1. near-interfacial V_O defect with one N atom added, a-SiO<sub>2</sub> on a-InGaZnO<sub>4</sub>, at a depth of 3.3 Å in amorphous InGaZnO<sub>4</sub> from interface 1: hybrid DFT (HSE06) (remark: one site in one model; its depth differs with its charge) spin-only total magnetic moment of the supercell, charge state +1 0.00 μ_B, minimum bond length at the N atom (N–O bond), charge state +1 1.471 Å, IAO atomic charge of N for the defect in charge state +1 -0.86 e
2. zinc-blende InAs (F-43m), Ir on In's site, with the pure elements as reservoirs: hybrid DFT (HSE06) (remark: a hybrid suits this metal reservoir poorly; not checked against measurements) midgap formation energy 1.97 eV, preferred defect charge q with the electron chemical potential at mid-gap 1 e, charge-state +2 formation energy (E<sub>F</sub> at the VB maximum) 1.68 eV, charge-state +1 formation energy (E<sub>F</sub> at the VB maximum) 1.75 eV, charge-state 0 formation energy (E<sub>F</sub> at the VB maximum) 2.17 eV